DFT results

HSE06-D3(BJ)//r2SCAN+rVV10 run on diamond(111), with one H on each top C atom, etch step (*C)3CH + H2O(g) → (*C)3C(OH) + H2(g) (H2O replacing H), 0.88 nm^2 surface supercell (remark: not checked against measurements) finished: energy of adsorption before the reaction step (negative if bound) = -0.11 eV, net reaction energy including product desorption, relative to the separated reactants = 0.97 eV, reaction energy from the separated reactants to the adsorbed products, before desorption = 0.90 eV, desorption energy of the product molecule = 0.07 eV
HSE06-D3(BJ)//r2SCAN+rVV10 run on Si0.5Ge0.5(100) (2×1) reconstruction with one H on each atom of the dimers, etch step (*Ge)2(*SiH)GeH + HCl(g) → (*Ge)2(*SiH)GeCl + H2(g) (HCl replacing H), 1.22 nm^2 surface supercell (remark: not checked against measurements; one random arrangement of the alloy) finished: energy of adsorption before the reaction step (negative if bound) = -0.25 eV, net reaction energy including product desorption, relative to the separated reactants = -0.67 eV, reaction energy from the separated reactants to the adsorbed products, before desorption = -0.74 eV, desorption energy of the product molecule = 0.07 eV
HSE06-D3(BJ)//r2SCAN+rVV10 run on (010) surface of fluorinated β-Ga2O3, 11.6 F atoms/nm², ligand transfer F* + AlH(CH3)2 → H* + AlF(CH3)2, which hands H to a top Ga atom (originally bonded to 3 F and 2 O), 1.37 nm^2 surface supercell (remark: not checked against measurements; the surface is metastable, as it has a lower form) finished: energy of adsorption before the reaction step (negative if bound) = -2.75 eV, net reaction energy including product desorption, relative to the separated reactants = -1.29 eV, reaction energy from the separated reactants to the adsorbed products, before desorption = -2.43 eV, desorption energy of the product molecule = 1.14 eV
r2SCAN+rVV10 run on SiO2(101) surface (α-cristobalite) bearing 4.9 OH/nm² as single silanols, reaction O-AlMe(OiPr)* + O3 → O-AlMe(OCMe2-OOOH)* (oxidant's insertion; following O-H* + AlMe2(OiPr) → O-AlMe(OiPr)* + CH4; the grafted Al is bonded to one O and one OH of the surface), periodic surface cell, 1.63 nm² (remark: not checked against measurements) finished: energy of adsorption before reaction, with negative values for bound states = -0.43 eV, reaction energy relative to the separated reactants, product at the best site found = -2.59 eV
r2SCAN+rVV10 run on bare tetragonal SrTiO3(001), TiO2-ended, etch step CH3F(g) → CH3 (on 1 O) + F (on 1 Ti) (CH3F breaking its C-F bond), 1.21 nm² cell (remark: not checked against measurements) finished: energy of adsorption before the reaction step (negative if bound) = -0.70 eV, ΔE_rxn (separated reactants → product) = -1.82 eV
rev-vdW-DF2//r2SCAN+rVV10 run on Ru(0001) surface, no adsorbates or surface termination groups, reaction W(CO)6 → W(CO)5* + CO* (dissociative adsorption), periodic surface cell, 1.01 nm² (remark: not checked against measurements) finished: energy of adsorption before reaction, with negative values for bound states = -3.26 eV, reaction energy ΔE, separated reactants → product = -3.66 eV, reaction energy relative to the separated reactants, product at the best site found = -3.82 eV
ωB97M-V//r2SCAN+rVV10 run on AlN(10-10) passivated with NH2 on Al and H on N, one on each top-layer atom, reaction N-H* + AlMe2(OiPr) → N-AlMe(OiPr)* + CH4 (first ligand exchange), periodic surface cell, 0.93 nm² (remark: not checked against measurements) finished: energy of adsorption before reaction, with negative values for bound states = -1.78 eV, ΔE_rxn from the separated reactants to the separated products, at the most favourable site found = -2.99 eV
r2SCAN+rVV10 run on unfunctionalized a-InGaZnO4, reaction AlCl3 → AlCl2* + Cl* (dissociative adsorption), slab area 1.16 nm² per cell (remark: not checked against measurements; one patch of a glass that a learned potential made) finished: energy change on reactant adsorption (adsorbed minus separated) = -3.94 eV, product energy relative to the isolated reactants = -4.17 eV
RPBE//r2SCAN+rVV10 run on Si(111), with one H on each top Si atom, etch step (*Si)SiH2Cl + HCl(g) → *SiH + SiH2Cl2(g) (HCl breaking the last Si-Si back bond), 1.15 nm² cell (remark: not checked against measurements) finished: energy change on adsorption of the intact reactant (negative if bound) = 0.02 eV, energy of the separated products relative to the separated reactants = -0.87 eV, reaction energy from separated reactants to adsorbed products = -0.71 eV, desorption energy E_des of the volatile product = -0.17 eV
HSE06-D3(BJ)//r2SCAN+rVV10 run on otherwise H-covered Si(001) with a (2×1) reconstruction, reaction SiHCl3(g) → SiHCl2* + Cl* (dissociative adsorption; SiHCl2 goes to the Si atom and Cl to the Ga atom) at the two atoms of one dimer (bare Si and bare Ga), periodic surface cell, 2.36 nm² (remark: not checked against measurements) finished: energy of adsorption before reaction, with negative values for bound states = -0.58 eV
RPBE//r2SCAN+rVV10 run on m-ZrO2(-111), clean surface, etch step CF4(g) → CF3 (on 1 O) + F (on 1 Zr) (CF4 breaking its C-F bond), 1.33 nm^2 surface supercell (remark: not checked against measurements) finished: energy of adsorption before the reaction step (negative if bound) = 0.25 eV, ΔE_rxn (separated reactants → product) = -1.08 eV
r2SCAN+rVV10 run on bare MgO(100), reaction HfCl4 → HfCl3* + Cl* (dissociative adsorption), 1.41 nm² cell (remark: not checked against measurements) finished: energy of adsorption before reaction, with negative values for bound states = -2.46 eV